Computed values

Q: What does r2SCAN+rVV10 give for monoclinic Cu₂HgIn₂S₅ [Cm, #8]?
A: The mean atomic volume is 22 Å^3/atom.